Calculated properties

[r2SCAN] Cu2CdSiTeS3 (space group Cm): stiffness coefficient c46 = -1.6 GPa
[HSE06] BaSm2CoO5 (space group Immm): ε_inf = 4.20, refractive index n = 2.05, linear birefringence = 0.025, electronic zero-frequency reflectivity R(0) = 0.118, electronic polarisability = 16.1 Å³ per formula unit
[r2SCAN] BaAl4O7 (space group Pmn21), at 600 K: phonon thermal conductivity (κph) = 1.8 W/m·K, lattice thermal conductivity without isotope scattering = 1.8 W/m·K, κph with boundary scattering for 100 nm grains = 1.8 W/m·K, phonon thermal diffusivity Dph = 0.67 mm²/s, constant-volume heat capacity = 2.71 MJ/(m³ K), Cv-weighted anharmonic phonon linewidth as % of frequency = 4.7
[r2SCAN+U] farringtonite-type Co3P2O8: RMS atomic displacement (Co, a axis, 298 K) = 0.084 Å, b-axis RMS displacement of Co at 298 K = 0.077 Å, rms displacement of Co along c at 298 K = 0.086 Å, RMS atomic displacement (P, a axis, 298 K) = 0.070 Å, b-axis RMS displacement of P at 298 K = 0.072 Å, rms displacement of P along c at 298 K = 0.078 Å
[r2SCAN] indium aluminum oxide InAlO3 (space group #62): shortest Al–O distance = 1.91 Å, shortest In–O distance = 2.12 Å
[HSE06 + SOC] LiSrTa2O7H (space group #40), hole carriers: Seebeck coefficient α for a doping density of 1e+18/cm³ at 600 K = 761 uV/K, Seebeck coefficient α for a doping density of 1e+19/cm³ at 600 K = 563 uV/K, Seebeck coefficient α for a doping density of 1e+20/cm³ at 600 K = 367 uV/K, Seebeck coefficient α for a doping density of 1e+21/cm³ at 600 K = 190 uV/K
[HSE06] zinc indium oxide Zn2In2O5 (space group #194): ε_inf = 3.95, refractive index n = 1.99, linear birefringence = 0.040, electronic zero-frequency reflectivity R(0) = 0.109, electronic polarisability = 13.7 Å³ per formula unit; vs observed: Zn2In2O5 (phase not stated): refractive index 2.4 (film, approximate value)
[r2SCAN] strontium zinc palladium oxide Sr2ZnPdO5 (space group #36): shortest Zn–O distance = 1.87 Å, shortest Pd–O distance = 2.01 Å, shortest Sr–O distance = 2.44 Å
[r2SCAN] SrSiN2 (space group #14): ωLO,max = 1087 cm^-1
[r2SCAN + SOC] cesium uranium oxide Cs2U2O7 (space group #12) (remark: The undoped crystal's own electrons and holes change the coefficient by 10 μV/K or more up to 10¹⁸ per cm³ at 900 K, and the second set's often at heavier doping and lower temperature too. Those values hang on the gap, and on giving electrons and holes the same relaxation time. r2SCAN usually makes a gap too narrow. HSE06 gives these bands a gap of 2.96 eV): Seebeck coefficient α (undoped, direction of maximum σ, T = 900 K) = 212 uV/K, Seebeck coefficient S of the undoped material at 900 K along the axis of second-highest conductivity = 14 uV/K, zero-doping Seebeck coefficient at 900 K in the third most conductive principal direction = 886 uV/K
[r2SCAN + SOC] yttrium magnesium fluoride Y2MgF8 (space group #12), free carriers (electrons): Seebeck coefficient α for a doping density of 1e+18/cm³ at 300 K = -457 uV/K, Seebeck coefficient α for a doping density of 1e+19/cm³ at 300 K = -267 uV/K, Seebeck coefficient α for a doping density of 1e+20/cm³ at 300 K = -131 uV/K, Seebeck coefficient α for a doping density of 1e+21/cm³ at 300 K = -87 uV/K
[PBEsol] intermetallic Mn2RuSn (space group #119): electron phonon coupling lambda (carriers by spin, other) = 0.11, transport electron phonon coupling (carriers by spin, other) = 0.12
[HSE06 + SOC] In2ZnSe3S (space group #1), hole carriers: Seebeck coefficient α for a doping density of 1e+18/cm³ at 600 K = 604 uV/K, Seebeck coefficient α for a doping density of 1e+19/cm³ at 600 K = 409 uV/K, Seebeck coefficient α for a doping density of 1e+20/cm³ at 600 K = 233 uV/K, Seebeck coefficient α for a doping density of 1e+21/cm³ at 600 K = 102 uV/K
[r2SCAN] lutetium niobium oxide Lu3NbO7 (space group #2): frequency of the strongest IR mode = 387 cm^-1, band strength A of the most intense IR absorption = 1183 km/mol, total infrared intensity = 12944 km/mol, ωLO,max = 756 cm^-1
[r2SCAN] cerium rhodium arsenide CeRhAs (space group #62): first moment of the normalized phonon density of states = 128 cm^-1, Debye temperature θD from the average phonon frequency = 245 K, max. phononic bandgap width = 48 cm^-1, zero-point vibrational energy (ZPVE) = 23.8 meV/atom, specific heat capacity at constant volume cV (T = 298 K) = 0.226 J g⁻¹ K⁻¹
[r2SCAN] ScMg2SbO6 (space group #146): maximum longitudinal piezoelectric stress coefficient = 0.19 C/m2, maximum longitudinal piezoelectric strain coefficient = 1.1 pC/N, maximum shear piezoelectric response d_shear = 2.7 pC/N, abs(dh) = 1.3 pC/N, maximum longitudinal piezoelectric voltage coefficient g33* = 10.9 mV m/N, max. coupling kt² = 0.1 %